[PBEsol] antipolar orthorhombic (Pbca) HfO2 with La on 12.5% of the cation sites and compensating vacancies on 3.12% of the O sites, with the dopants clustered on neighbouring sites, stress-free, Hf28La4O62 cell (remark: not checked against measurements): shortest edge of the pseudocubic cell = 5.063 Å, middle edge of the pseudocubic cell = 5.149 Å, longest edge of the pseudocubic cell = 5.260 Å
[binary-encounter-Bethe (BEB) theory on G0W0 levels//ωB97X-D3(BJ)] gaseous Hf(NHtBu)(OMe)3, name: (tert-butylamido)trimethoxohafnium (remark: not checked against measurements): total electron-impact ionization cross section at 10 eV = 0.285 Å², total electron-impact ionization cross section at 12 eV = 1.51 Å², total electron-impact ionization cross section at 15 eV = 4.67 Å², total electron-impact ionization cross section at 20 eV = 12.1 Å², total electron-impact ionization cross section at 30 eV = 22.8 Å², total electron-impact ionization cross section at 50 eV = 31.8 Å²
[HSE06 ΔSCF on r2SCAN geometries] a-Ga-Zn-O (cation ratio Ga:Zn = 2:1), Ga atom (with a share of the trapped electrons; neighbours O at 1.90, 1.92 and 1.97 Å; nearest metal Ga at 2.52 Å; 4.04 Å from the defect) at interstitial H (charge -1; as a hydroxyl; nearest metals Zn at 2.3 Å, Ga at 2.5 Å, Ga at 3.1 Å, Zn at 3.4 Å and Ga at 3.4 Å) (remark: not checked against measurements; a learned potential made the glass; metals trap two of the electrons; without the cell's charged background, about 0.2 eV higher per unit of positive charge): core-level Ga 2p binding-energy shift (relative to its element's mean in the defect-free film) = -0.53 eV
[HSE06] bixbyite Y2O3, Sc at the Y position, in its lowest form at each charge (remark: not checked against measurements): relaxation volume (charge 0) = -7.8 Å³, slope of the formation energy with tensile biaxial strain in the (001) plane (charge 0) = 74 meV/%, slope of the formation energy with tensile strain under uniaxial stress along [110] (charge 0, minimum over orientations) = 21 meV/%, slope of the formation energy with tensile strain under uniaxial stress along [110] (charge 0, maximum over orientations) = 38 meV/%
[HSE06] rutile (TiO2), Pt at the Ti position, net spin 1 μB at charge +1 and 0 μB at charge 0 (remark: depends on the cell's size; the host also self-traps holes; such barriers missed their lab check, and real ones can be far lower): classical capture barrier from the configuration-coordinate curves (hole capture at charge 0) = 0.00 eV, Marcus capture barrier (hole capture at charge 0) = 0.01 eV
[rev-vdW-DF2] Al(N(CH3)2)2(C5H5)_ads → Al(N(CH3)2)2_ads + C5H5_ads on the Al-terminated Ni2Al3 (10-11) surface (remark: this method missed its lab check; an adsorbate's ring lies on the surface, and has nearly left its metal): activation barrier from the adsorbed reactant = 0.57 eV
[LAK on r2SCAN geometries] a-In-Zn-O (cation ratio In:Zn = 1:2), Zn atom (neighbours O at 1.93, 1.94, 2.01 and 2.05 Å; nearest metal Zn at 2.85 Å; 2.39 Å from the defect) at interstitial H (charge +1; as a hydroxyl; nearest metals Zn at 2.4 Å, Zn at 2.4 Å, Zn at 2.5 Å, Zn at 2.6 Å and In at 2.8 Å) (remark: such values missed their lab check; a learned potential made the glass; the sign means little, as η is near 1): quadrupole coupling C_Q of ⁶⁷Zn = -23.1 MHz, field-gradient asymmetry η = 0.95
[HSE06] orthorhombic HfO2 (Pca2_1, #29), Ti at the Hf position next to Si at the Hf position, charge -3, spin 3/2, about C1 symmetry, nucleus: Ti with 7 O at 2.19 to 2.40 Å, part of the defect and with the most spin (remark: transition-metal guests' couplings missed their lab check; a state with opposed spins is lower; the ground state is unsure; the electron may be partly the host's own; the orbital term is left out, and may be large): axial ⁴⁷Ti hyperfine coupling b (A∥ = a + 2b) = -1.60 MHz
[HSE06+rVV10 on r2SCAN+rVV10 geometries] one Zr atom on free-standing pristine monolayer 1T-PtS2 (remark: not checked against measurements; may not be converged; at its deepest site the atom has taken the place of one Pt, which it pushed off): barrier to pass through the sheet from its deepest site = 2.57 eV
[ωB97M-V/SMD//B3LYP-D4] F⁻ attack with NH4⁺ on the Ge-Ge bond of GeH(OH)2-GeH3 in aqueous solution (germanium cluster model), 3 further explicit waters, etchant at 1 mol/L, its parts already together, direct path with no adduct (remark: this method missed its lab check; ωB97M-V's barriers for Ge and SiGe are far above those from measured etch rates): Gibbs energy barrier at 25 °C (largest rise from the reactants or any minimum reached first) = 125.0 kJ/mol, log10 of the Eyring rate per bond in s⁻¹ (25 °C, 1 mol/L of preassociated etchant) = -9.1
[r²SCAN] a-In-Zn-O (cation ratio In:Zn = 5:1), O atom (bonded to 3 In; 3.08 Å from the defect) at an O vacancy (charge 0; the missing O was bonded to 2 In and 2 Zn; nearest metals In at 1.6 Å, Zn at 1.9 Å, In at 2.2 Å, Zn at 2.7 Å and In at 3.8 Å) (remark: such values missed their lab check; a learned potential made the glass; it may ionize in a larger cell): quadrupole coupling C_Q of ¹⁷O = 4.74 MHz, field-gradient asymmetry η = 0.34
[rev-vdW-DF2] clean 2×1-reconstructed Si(001) surface, band of the symmetric Si-Cl stretch of Cl bonded to Si (mixed with the Ge-Si stretch of Si bonded to three Cl and Ge; the higher in wavenumber of 2 such; one mode per cell) at the reacting site after the step SiHCl3(g) → SiCl3* + H* (at the two atoms of one dimer (bare Si and bare Ge)), 2.4 nm² cell (remark: not checked against measurements; the product may have lower forms): infrared intensity (per cell, field normal to the surface) = 24 km/mol
[r²SCAN] Re-doped β-Ga2O3 (C2/m, 4.17% of Ga sites substituted, 1.6×10²¹ cm⁻³), periodic array of neutral dopants, site beside 6 O, at the undoped r2SCAN lattice, site symmetry m, no spin-orbit coupling (remark: not checked against measurements; dopant states pin the Fermi level, so the carrier count is an estimate): shift of the valence band edge on doping (aligned at the host's cores) = -0.057 eV, spectral weight kept by the valence band edge = 97 %, share of the valence band edge on Re = 0.1 %, spin splitting of the valence band edge (minority minus majority) = 0.019 eV, shift of the conduction band edge on doping (aligned at the host's cores) = 0.075 eV, spectral weight kept by the conduction band edge = 95 %
[PBEsol ΔSCF on r2SCAN+rVV10 geometries] bare, unpassivated (100) TiN, S atom (bonded to Ti of the surface) of adsorbed atomic S, coverage 0.86 per nm² (remark: its lab check passed, but had no case like this; a bond of the surface opens): core-level S 2p3/2 binding energy (from the Fermi level, calibrated to one measured line) = 160.05 eV
[RPBE//r2SCAN+rVV10] clean (10-10) surface of AlN, reaction AsH3(g) → AsH2* + H* (dissociative adsorption; AsH2 goes to the Al atom and H to the N atom) at two top atoms that face each other across a trough (bare Al and bare N), 1.23 nm² cell (remark: not checked against measurements): adsorption energy before reaction (negative if bound) = -0.40 eV, reaction energy (from the separated reactants to the product) = -1.38 eV
[r2SCAN + Landauer transport] Mn solute at the fcc Rh Σ3 (112)[1-10] STGB, substituting for Rh, 5.65 solute atoms per nm² (remark: this method missed its lab check on pure metals' clean boundaries; the solute hardly binds there; the solute's site lies off the boundary plane; what a magnetic solute adds depends strongly on the functional; may not be converged): specific resistance added to the clean boundary's = 0.222 fΩ m², specific resistance = 0.589 fΩ m², mean electron reflection probability = 57.7 %, Landauer conductance per area = 0.9789 ×10¹⁵ S/m²
[r2SCAN+rVV10] Mg_4 cluster on β-Si3N4(10-10) with 4.5 NH2 and 4.5 NH groups per nm², lowest flat-lying form (remark: may include a change of the surface itself; the flat form isn't level): shortest Mg-Mg distance within the cluster = 2.94 Å, shortest distance to a surface N atom = 2.17 Å, net Bader charge on the cluster = 0.63 e, net Hirshfeld spin moment on the cluster = 0.2 μB, adhesion energy against the free cluster frozen in this shape (positive if bound) = 2.41 eV
[PBEsol ΔSCF on r2SCAN+rVV10 geometries] Ge(100)-p(2×2) (clean, buckled dimers), surface Ge atom (bonded to H and 3 Ge; 0.7 Å below the adsorbate-free surface's top heavy atom) beside intact adsorbed SiHMe3, coverage 0.78 per nm² (remark: its lab check passed, but had no case like this; a 3p hole stands in for the 3d one): core-level Ge 3d5/2 binding energy (from the vacuum level of the adsorbate-free surface, calibrated to one measured line) = 34.13 eV, core-level Ge 3d5/2 binding-energy shift (relative to the substrate's own line) = 0.31 eV
[G0W0@ωB97X-D3(BJ)//ωB97X-D3(BJ)] gaseous GaCl3(py), name: trichloro(pyridine)gallium (remark: not checked against measurements): binding energy of occupied level 8 (counted from the highest, with levels of like energy grouped) = 14.5 eV, binding energy of occupied level 9 (counted from the highest, with levels of like energy grouped) = 14.8 eV, binding energy of occupied level 10 (counted from the highest, with levels of like energy grouped) = 15.4 eV, binding energy of occupied level 11 (counted from the highest, with levels of like energy grouped) = 16.4 eV, binding energy of occupied level 12 (counted from the highest, with levels of like energy grouped) = 17.5 eV, binding energy of occupied level 13 (counted from the highest, with levels of like energy grouped) = 17.7 eV
[r2SCAN+rVV10 on rescaled rev-vdW-DF2 geometries] inward transport of atomic chlorine at the ScSi (010) facet terminated by scandium, axes c < a < b, 1.7 Cl atoms/nm², from its most stable site on the surface to that 2.15 to 4.3 Å deep (remark: not checked against measurements; the saddle leads to a state with a displaced host atom): overall barrier (without zero-point energy) = 6.15 eV
[PBEsol] OH-terminated amorphous InGaZnO4 (6.9 OH nm⁻²), band of the bend of OH bonded to Si (one mode per cell) at the reacting site after the step O-SiH2(NEt2)* + H2O → O-SiH2(OH)* + HNEt2 (earlier: SiH2(NEt2)2 binds at O-H and loses NEt2 as HNEt2), 1.2 nm² cell (remark: not checked against measurements; one small patch, and a learned potential made the glass; the product may have lower forms): infrared intensity (per cell, field normal to the surface) = 2.0 km/mol
[binary-encounter-Bethe (BEB) theory on G0W0 levels//ωB97X-D3(BJ)] gaseous TiF2(NMe2)2, name: bis(dimethylamido)difluorotitanium (remark: not checked against measurements): total electron-impact ionization cross section at 10 eV = 0.262 Å², total electron-impact ionization cross section at 12 eV = 0.833 Å², total electron-impact ionization cross section at 15 eV = 2.36 Å², total electron-impact ionization cross section at 20 eV = 6.95 Å², total electron-impact ionization cross section at 30 eV = 14.1 Å², total electron-impact ionization cross section at 50 eV = 20.4 Å²
[r2SCAN with semicore states] a-In-Zn-O (cation ratio In:Zn = 2:1), O atom (bonded to 3 In and 1 Zn at 1.93 to 2.27 Å), defect-free, quenched sample 4 (remark: such values missed their lab check; a learned potential made the glass): quadrupole coupling C_Q of ¹⁷O = -2.64 MHz
[r²SCAN] hexagonal La2O3, O monovacancy next to Si at the La position, charge +3, at a 4-fold site of O, 6-fold site of O and a 4-fold site of O, C1 symmetry, local vibrational mode: the 2nd highest of 4: share of the mode's kinetic energy (on the defect's Si) = 0.47, share of the mode's kinetic energy (on an O 1.67 Å from the defect's Si) = 0.25, share of the mode's kinetic energy (on an O 1.66 Å from the defect's Si, the higher in share of 2 such) = 0.19, share of the mode's kinetic energy (on an O 1.66 Å from the defect's Si, the lower in share of 2 such) = 0.07, angle of the motion from the c axis (for the defect's Si) = 87 degrees